compound	symmetry	system	method	remark	result
KPbTa2O6	Fm-3m, no. 225	uniaxial [110] strain of -2%	SevenNet-0 (machine-learned potential)	-	strain energy 3.201 meV per atom; uniaxial stress (+ tensile, − compressive) -3.830 GPa
Ti4AlN3	P6_3/mmc, no. 194	(10-10) in-plane biaxial strain of +3%, no out-of-plane cell relaxation	MACE-MPA-0 (machine-learned potential)	-	strain energy 29.64 meV per atom; half-trace of the in-plane stress tensor (compression negative) 12.68 GPa
CoMn	P3m1	+2.4% biaxial strain in the (10-10) plane	CHGNet 0.3.0 (machine-learned potential)	-	strain energy 7.210 meV per atom; half-trace of the in-plane stress tensor (compression negative) 4.306 GPa
IrSiP	Pmn2_1, no. 31	-0.75% (010) biaxial strain	PET-OMat-S (machine-learned potential)	-	strain energy 1.373 meV per atom; half-trace of the in-plane stress tensor (compression negative) -1.970 GPa
silicon(IV) oxide	P1, no. 1	under uniaxial strain of +2% in the [100] direction, other dimensions fixed	r2SCAN	-	strain energy 2.512 meV per atom; uniaxial stress (+ tensile, − compressive) 2.717 GPa
HfTiNi2Si2	R3m	-1.5% biaxial strain in the (0001) plane	MACE-MPA-0+D3(BJ) (machine-learned potential)	-	strain energy 6.439 meV per atom; half-trace of the in-plane stress tensor (compression negative) -4.725 GPa
wurtzite zinc polonide	-	+2% (0001) biaxial strain	PBEsol	-	strain energy 6.289 meV per atom; half-trace of the in-plane stress tensor (compression negative) 1.585 GPa
KNbO3	Amm2	+3% shear strain between [001] and [100]	PBEsol	-	strain energy 2.908 meV per atom; shear stress 2.508 GPa
chalcopyrite cadmium germanium diphosphide	I-42d, no. 122	+4.5% (001) biaxial strain	CHGNet 0.3.0 (machine-learned potential)	-	strain energy 5.224 meV per atom; half-trace of the in-plane stress tensor (compression negative) 0.782 GPa
cubic SrVO3	Pm-3m, no. 221	shear strain of +4.5% between the [110] and [001] directions	MACE-MPA-0 (machine-learned potential)	-	strain energy 6.579 meV per atom; shear stress 3.875 GPa
BaNbP2O8	P-3m1	+1.12% shear strain between [0001] and [1-100]	SevenNet-0 (machine-learned potential)	-	strain energy 0.083 meV per atom; shear stress 0.149 GPa
HgAsSb	P3m1	+1% biaxial strain in the (0001) plane	SevenNet-0+D3(BJ) (machine-learned potential)	-	strain energy 0.604 meV per atom; half-trace of the in-plane stress tensor (compression negative) 0.388 GPa
Ba5Hf4O13	I4/mmm	+2% uniaxial strain along [001]	CHGNet 0.3.0 (machine-learned potential)	-	strain energy 3.280 meV per atom; uniaxial stress (+ tensile, − compressive) 3.241 GPa
Cd3Be2STe4	Cm, no. 8	shear strain of +1.5% between the [010] and [100] directions	PET-OMAD-S (machine-learned potential)	-	strain energy 0.299 meV per atom; shear stress 0.232 GPa
Pt3SSe5	P31m, no. 157	uniaxial [11-20] strain of +1.5%	CHGNet 0.3.0+D3(BJ) (machine-learned potential)	doubtful: it relaxed to a cell whose proportions differ from the given one's by over 8%	strain energy 0.651 meV per atom; uniaxial stress (+ tensile, − compressive) 0.803 GPa
Sr3Ca5Ni2S12	R32	-2.4% biaxial strain in the (11-20) plane	PBEsol	-	strain energy 7.862 meV per atom; half-trace of the in-plane stress tensor (compression negative) -2.437 GPa
wurtzite cadmium(II) telluride	-	shear strain of +1.5% between the [0001] and [11-20] directions	Stillinger-Weber (force field)	-	strain energy 0.342 meV per atom; shear stress 0.212 GPa
Ga2STe2	Imm2, no. 44	-1.5% (100) biaxial strain	r2SCAN	-	strain energy 3.511 meV per atom; half-trace of the in-plane stress tensor (compression negative) -1.210 GPa
Sc4SbS2	Cmcm, no. 63	(001) in-plane biaxial strain of -4.5%, no out-of-plane cell relaxation	r2SCAN	doubtful	strain energy 58.91 meV per atom
BeCuGaSe3	Cc, no. 9	-1% (001) biaxial strain	r2SCAN	-	strain energy 2.085 meV per atom; half-trace of the in-plane stress tensor (compression negative) -1.623 GPa
Au8In2Bi	P-1, no. 2	(100) in-plane biaxial strain of +1.6%, no out-of-plane cell relaxation	MACE-MPA-0 (machine-learned potential)	doubtful	strain energy 5.763 meV per atom; half-trace of the in-plane stress tensor (compression negative) 2.632 GPa
barium iron tantalate	P4/mmm, no. 123	-1.6% (001) biaxial strain	PET-OMat-S (machine-learned potential)	not the ground state	strain energy 7.084 meV per atom; half-trace of the in-plane stress tensor (compression negative) -5.263 GPa
Sn2Ge3Se2Te3	Imm2, no. 44	uniaxial [001] strain of +3%	r2SCAN	-	strain energy 1.741 meV per atom; uniaxial stress (+ tensile, − compressive) 0.631 GPa
In2Al2BP5	Cm, no. 8	(010) in-plane biaxial strain of +2.4%, no out-of-plane cell relaxation	PBEsol	-	strain energy 14.69 meV per atom; half-trace of the in-plane stress tensor (compression negative) 4.722 GPa